Simulation summary

Q: What does HSE06 on r²SCAN geometries give for an O atom (bonded to 3 In and 1 Ga at 1.89 to 2.36 Å) in InGaZnO₄ quenched into the amorphous state at 3 K ps⁻¹ (defect-free, quenched sample 4) (remark: such values missed their lab check; a learned potential made the glass)?
A: The quadrupole coupling C_Q of ¹⁷O is 1.97 MHz.

Task: estimate the r²SCAN result for an O atom (bonded to 1 Ga and 2 Zn; 2.43 Å from the defect) at an O vacancy holding one H (charge -1; as H on metal; the missing O was bonded to 1 In, 1 Ga and 2 Zn; nearest metals Zn at 1.9 Å, Ga at 1.9 Å, In at 2.2 Å, Zn at 2.3 Å and Zn at 3.4 Å) in amorphous phase of In-Ga-Zn-O with 5:1:6 cation stoichiometry (remark: such values missed their lab check; a learned potential made the glass; it may ionize in a larger cell; metals trap two of the electrons, and in HSE06 such forms are almost never as stable as charge +1).
Answer: quadrupole coupling C_Q of ¹⁷O 3.87 MHz and field-gradient asymmetry η 0.46

Task: estimate the r²SCAN result for an O atom (bonded to 1 In, 1 Ga and 1 Zn; 2.74 Å from the defect) (the lower in coupling of 2 such) at an O vacancy (charge +2; the missing O was bonded to 1 In and 2 Ga; nearest metals In at 2.0 Å, Ga at 2.6 Å, Ga at 2.7 Å, Zn at 3.1 Å and Zn at 3.3 Å) in amorphous phase of In-Ga-Zn-O with 2:1:1 cation stoichiometry (remark: such values missed their lab check; a learned potential made the glass).
Answer: quadrupole coupling C_Q of ¹⁷O 4.62 MHz and field-gradient asymmetry η 0.81

Q: What does LAK on r²SCAN geometries give for an O atom (bonded to 3 In and 1 Ga; 2.97 Å from the defect) at interstitial H (charge -1; as H on metal; nearest metals In at 1.7 Å, In at 2.4 Å, In at 3.1 Å, Zn at 3.3 Å and Zn at 3.6 Å) in amorphous In-Ga-Zn oxide (In:Ga:Zn = 4:2:3) (remark: such values missed their lab check; a learned potential made the glass; usually not the lowest form at this charge; the sign means little, as η is near 1)?
A: The quadrupole coupling C_Q of ¹⁷O is 1.99 MHz.

Q: What does LAK on r²SCAN geometries give for an O atom (bonded to 1 In and 2 Ga; 3.43 Å from the defect) at an O vacancy (charge +2; the missing O was bonded to 2 In and 1 Ga; nearest metals In at 2.4 Å, Ga at 2.6 Å, Ga at 2.8 Å, In at 3.0 Å and Ga at 3.2 Å) in amorphous In-Ga-Zn oxide (In:Ga:Zn = 1:2:1) (remark: such values missed their lab check; a learned potential made the glass)?
A: The quadrupole coupling C_Q of ¹⁷O is 4.07 MHz.

Task: estimate the HSE06 on r²SCAN geometries result for an O atom (bonded to 2 In and 2 Zn; 2.67 Å from the defect) at an O vacancy holding two H (charge 0; as two H on metals; the missing O was bonded to 2 In and 1 Zn; nearest metals Zn at 1.9 Å, In at 2.0 Å, In at 2.1 Å, In at 3.1 Å and In at 3.4 Å) in amorphous ternary oxide containing indium and zinc in a mole ratio of 1 to 1 (remark: such values missed their lab check; a learned potential made the glass; includes a lasting rearrangement of the glass).
Answer: quadrupole coupling C_Q of ¹⁷O 1.21 MHz

Q: What does LAK on r²SCAN geometries give for an O atom (bonded to 2 In and 2 Zn at 1.93 to 2.19 Å) in amorphous phase of In-Ga-Zn-O with 1:1:4 cation stoichiometry (defect-free, quenched sample 2) (remark: such values missed their lab check; a learned potential made the glass)?
A: The quadrupole coupling C_Q of ¹⁷O is 2.97 MHz.

Q: What does r²SCAN with semicore states give for an O atom (bonded to 1 In and 2 Ga at 1.86 to 2.24 Å) in amorphous In-Ga-Zn oxide (In:Ga:Zn = 1:3:2) (defect-free, quenched sample 7) (remark: such values missed their lab check; a learned potential made the glass)?
A: The quadrupole coupling C_Q of ¹⁷O is 6.21 MHz.

Task: estimate the r²SCAN result for an O atom (bonded to 2 In and 2 Zn; 3.36 Å from the defect) at an O vacancy holding one H (charge +1; as H on metal; the missing O was bonded to 1 Ga and 2 Zn; nearest metals Ga at 1.8 Å, Zn at 2.0 Å, Zn at 2.5 Å, Zn at 3.5 Å and Zn at 3.7 Å) in amorphous phase of In-Ga-Zn-O with 1:1:2 cation stoichiometry (remark: such values missed their lab check; a learned potential made the glass).
Answer: quadrupole coupling C_Q of ¹⁷O 2.29 MHz and field-gradient asymmetry η 0.25

Task: estimate the r²SCAN result for an O atom (bonded to 3 In and 1 Zn; to 3 In without the defect; 2.36 Å from the defect) at an O vacancy (charge +2; the missing O was bonded to 2 In, 1 Ga and 1 Zn; nearest metals Zn at 1.9 Å, Ga at 2.0 Å, In at 2.4 Å, In at 2.6 Å and Ga at 3.3 Å) in amorphous phase of In-Ga-Zn-O with 2:1:2 cation stoichiometry (remark: such values missed their lab check; a learned potential made the glass).
Answer: quadrupole coupling C_Q of ¹⁷O 2.60 MHz and field-gradient asymmetry η 0.86

Task: estimate the HSE06 on r²SCAN geometries result for an O atom (bonded to 4 In; 3.94 Å from the defect) at interstitial H (charge +1; as a hydroxyl; nearest metals In at 2.6 Å, In at 2.6 Å, In at 2.9 Å, In at 3.0 Å and In at 3.2 Å) in amorphous In2O3 (remark: such values missed their lab check; a learned potential made the glass).
Answer: quadrupole coupling C_Q of ¹⁷O 1.20 MHz

Task: estimate the LAK on r²SCAN geometries result for an O atom (bonded to 1 In, 1 Ga and 1 Zn at 1.82 to 2.16 Å) in amorphous phase of In-Ga-Zn-O with 5:1:3 cation stoichiometry (defect-free, quenched sample 1) (remark: such values missed their lab check; a learned potential made the glass).
Answer: quadrupole coupling C_Q of ¹⁷O 5.09 MHz